Calculated properties

A neutral O vacancy (site 1 of 4) in Bi2ZrWO8 (C2) (24-atom cell) was studied in DFT (PBEsol), where its average outward displacement of the defect's nearest neighbors equals 0.244 Å and its maximum change in position of a host atom equals 0.351 Å.